crystal; space group; system; theory; remark; result
CaAg6Ga4; P-6m2; Pt substituting for Ag (10-fold site), 1 in 18; PBEsol; -; substitutional energy -1.12 eV
KRuO3 (potassium ruthenium oxide); R-3m, no. 166; -; r²SCAN-L; -; mean density of states in a window of roughly ±0.4 eV centred on E_F 0.378 states/eV per atom
Ta5NbMo6; Immm; (001) surface, 20.3 Å film; LDA; doubtful: it includes the strain energy of another functional's geometry; surface energy per unit area 3.28 J m⁻²
ordered Cd0.8Hg0.2S0.2Te0.8; R3m, no. 160; (11-20) facet, 6.8 Å film; HISS; -; calculated E_g (direct) 2.322 eV